Task: estimate the r2SCAN+rVV10 result for the reaction C4H7O2* + H2O → nPrCOOH + OH* at a full inhibitor layer of butanoic acid (bound by nPrCOOH + OH* → C4H7O2* + H2O; 5.0 per nm²) on amorphous HfO2 with 6.7 OH/nm² (A = 1.19 nm² per cell) (remark: this method missed its lab check on layers' densities and losses; one patch of a glass that a learned potential made).
Answer: energy of the separated products relative to the separated reactants 1.23 eV